Calculated properties

When Rb2TeBr4I2 [I4/m] is calculated with PET-MAD-S 1.6+D3(BJ) (machine-learned potential), the elastic stiffness coefficient c44 is 5.25 GPa, the isotropic Poisson ratio (VRH) is 0.338, the longitudinal wave velocity of the polycrystalline aggregate is 2.133 km/s, the vt (polycrystal) is 1.055 km/s and the θD from elastic constants is 105.7 K. We ran hybrid DFT (HSE06) on a (100) slab of Cd2SnGeAs4 [I-42m] (8.8 Å thick film) (remark: doubtful: it includes the strain energy of another functional's geometry) and found that its E_surf is 0.64 J/m^2.